Calculated properties

tetragonal GaAl2As2Sb (I-4m2) by HSE06@PBE => calculated smallest valence-to-conduction band gap at the same k-point 1.678 eV
WIr5Al4 (P4/mmm) by DFT (PBEsol) => intrinsic resistivity at 300 K 10.5 uOhm cm
rhombohedral MgCd3S2Se2 (R3m), +2% equibiaxial strain in (0001), other strain components zero by DFT-LDA => strain-induced change in total energy 8.688 meV atom⁻¹, mean biaxial stress (tension positive) 3.303 GPa
Fe4PtNi (Cmmm) by r2SCAN meta-GGA => volume 12.4 Å^3/atom
MgRh5 (R32), at 6 GPa by HSE06 hybrid DFT => volume 13.5 Å^3/atom
tetragonal SrSnN2 (strontium tin nitride) (I-42d), keeping the CaSnN2 lattice by DFT (PBEsol) (remark: without LO-TO splitting) => highest optical phonon frequency at Γ 731 1/cm
Ga6As5Sb (P3m1) by TASK => electron effective mass m* 0.07 m0
tetragonal Ga2SiS (I-42d), +2% [100] uniaxial strain, lateral dimensions fixed by r²SCAN+D4 (remark: without LO-TO splitting) => highest optical phonon frequency at Γ 408 1/cm
In5NP2As2 (R3m), -1.6% biaxial strain in the (0001) plane by r²SCAN+SOC => volume 24.1 Å^3/atom
WO3 (Pm-3m), +3.6% biaxial strain in the (111) plane, other dimensions held by DFT (PBEsol) => strain-induced change in total energy 54.12 meV atom⁻¹, mean biaxial stress (tension positive) 16.61 GPa
cubic intermetallic Au7Ga (Fm-3m) by PBEsol+SOC (remark: doubtful: it includes the strain energy of another functional's geometry) => E_f -0.03 eV per atom
MnAg3S4 (I-42m) by DFT (PBEsol) => mean density of states in a window of roughly ±0.4 eV centred on EF 0.379 states/eV per atom, spin polarisation of the electronic states near the Fermi level 53.14 %, GH 10.86 GPa, modulus of elasticity (Hill average) 31.01 GPa, elastic constant C11 88.05 GPa, elastic constant C12 70.21 GPa